hexagonal ScCuPb in P63mc; r2SCAN; magnetic moment: 0.00 Bohr magnetons per atom
orthorhombic HoZr2Pb in Cmcm; r2SCAN (remark: 4f moments left out); magnetic moment: 0.00 Bohr magnetons per atom